Calculated properties

PBE0-D3(BJ)//ωB97X-D3(BJ) run on gas-phase reaction SiI2(CH3)2 + HI → SiI3CH3 + CH4 (remark: the same calculation in ωB97M-V missed its lab check on activation energies) finished: enthalpic barrier at 298 K from infinitely separated reactants along the singlet reaction path = 167.3 kJ mol⁻¹
CCSD(T)//ωB97X-D3(BJ) run on gas-phase protolysis SiH(N(CH3)2)(NH2)2 + NH3 → Si(N(CH3)2)(NH2)3 + H2 (remark: the same calculation in ωB97M-V missed its lab check on activation energies) finished: enthalpic barrier at 298 K from infinitely separated reactants along the singlet reaction path = 149.8 kJ mol⁻¹
r2SCAN-D4//ωB97X-D3(BJ) run on formation of IrH(CO)2 and GeH3OC(CH3)(CHC(CH3)(O)) from Ir(acac)(CO)2 and GeH4 via gas-phase ligand exchange, acac: acetylacetonate (remark: not checked against measurements; the saddle lies below the separated products) finished: enthalpic barrier at 298 K from infinitely separated reactants along the singlet reaction path = 133.3 kJ mol⁻¹
CCSD(T)//ωB97X-D3(BJ) run on gas-phase reaction SnH(CH3)3 + H2 → SnH2(CH3)2 + CH4 (remark: the same calculation in ωB97M-V missed its lab check on activation energies; its basis overbinds saddles with such heavy atoms, so the barrier is probably too low) finished: enthalpic barrier at 298 K from infinitely separated reactants along the singlet reaction path = 277.7 kJ mol⁻¹